DFT results

* diffusion of the interstitial O along the Σ3 (112)[1-10] symmetric tilt grain boundary in CsCl-type IrAl: r²SCAN (remark: not checked against measurements) segregation energy from the same defect in bulk IrAl (negative if bound) -2.06 eV